Computed values

At the DFT-LDA level, orthorhombic ordered Ge0.5Si0.5O2 [Immm] shows a calculated Eg of 2.64 eV.